Calculated properties

Q: What does r²SCAN give for Al2PAs (P-4m2) (under +3% shear between [001] and [110])?
A: The strain energy per atom is 3.813 meV atom⁻¹ and the τ is 1.881 GPa.

Q: What does r²SCAN give for TiVGe2 (Pmmm)?
A: The density of states N(E) averaged over approximately EF ± 0.2 eV is 0.651 states/eV per atom.

Q: What does PBE give for InGa2Al3N6 (P3m1) (-0.8% biaxial strain parallel to (10-10)) (remark: without LO-TO splitting)?
A: The highest Γ-point phonon frequency is 809 cm⁻¹.

Q: What does r²SCAN give for InBPSb (R3m)?
A: The bulk modulus B is 77 GPa.

Q: What does r²SCAN give for In4YSc3N8 (P3m1)?
A: The effective mass of electrons is 0.22 m0.

Task: estimate the WC result for Al6Sb5As (Pm).
Answer: calculated Eg 0.67 eV

Q: What does SevenNet-0 (machine-learned potential) give for NaLaHfSnO6 (F-43m)?
A: The mean atomic volume is 13.7 Å^3/atom.

Task: estimate the PBE result for W2Mo5N7 (P-6m2) (-2.25% biaxial strain parallel to (0001)).
Answer: εzz (z normal to the (0001) plane) 1.524 %

Q: What does CHGNet 0.3.0 (machine-learned potential) give for Ga2Al3As5 (I-4m2) (+0.8% biaxial strain in the (001) plane)?
A: The strain energy per atom is 0.332 meV atom⁻¹ and the direction-averaged in-plane stress σip (positive for tension) is 0.221 GPa.

Q: What does MEAM (force field) give for NiFe2Co (I4/mmm) (remark: doubtful: it relaxed to a cell whose proportions differ from the given one's by over 8%; without LO-TO splitting)?
A: The highest Γ-point phonon frequency is 276 cm⁻¹.

Q: What does GW (G₀W₀@PBE) give for α-hafnium nitride bromide (P = 8 GPa)?
A: The calculated Eg is 3.22 eV.

Task: estimate the r²SCAN result for sodium cuprate(III) (P4/mmm).
Answer: volumetric mass density 4.437 g/cm^3, mean nearest-neighbour distance 1.997 Å, length of lattice vector a 3.684 Å, c-axis lattice parameter 3.269 Å and minimum pair distance r_min around Cu sites 1.842 Å